First-principles data

compound & system & method & remark & result \\
\hline
amorphous InGaZnO4 of low density (5.24 g/cm³) & O atom (neighbours Ga at 1.81 Å (which has 4 O), Zn at 1.86 Å (4 O), In at 2.07 Å (6 O)), defect-free, quenched sample 1, 1 eV broadening, energy scale calibrated to ZnO's measured peak & LAK with a full core hole on r2SCAN geometries & not checked against measurements; a learned potential made the glass & O K-edge XAS peak cross-section (1st of 2 peaks) 1.23 Mb; cross section at the 2nd of 2 maxima in the O K-edge NEXAFS 0.71 Mb \\
amorphous mixed oxide of indium, gallium and zinc in the atomic proportions 2:1:1 & O atom (neighbours Ga at 1.80 Å (which has 4 O), Ga at 1.81 Å (4 O), In at 2.60 Å (6 O)), non-defective cell, melt-quench realization 2, spectrum broadened by 1 eV, photon energies calibrated using the experimental ZnO peak & r2SCAN with half a core hole & not checked against measurements; a learned potential made the glass & O K-edge XAS peak cross-section (1st of 3 peaks) 1.18 Mb; cross section at the 2nd of 3 maxima in the O K-edge NEXAFS 0.90 Mb; photoabsorption cross-section σ at the 3rd of 3 O K-edge peaks 0.60 Mb \\
amorphous mixed oxide of indium, gallium and zinc in the atomic proportions 3:1:2 & O atom (neighbours Zn at 1.94 Å (which has 3 O), Zn at 1.97 Å (4 O), Zn at 1.99 Å (4 O), Zn at 2.00 Å (4 O); 3.18 Å from the defect) at an O vacancy (charge 0; the missing O was bonded to 1 In, 1 Ga and 2 Zn; nearest metals Ga at 1.8 Å, Zn at 1.9 Å, Zn at 2.4 Å, In at 2.5 Å and In at 3.4 Å), 1 eV smearing, energy calibration from the experimental ZnO peak position & LAK with a full core hole on r2SCAN geometries & not checked against measurements; a learned potential made the glass & O K-edge XAS peak cross-section (1st of 2 peaks) 1.21 Mb; cross section at the 2nd of 2 maxima in the O K-edge NEXAFS 0.58 Mb \\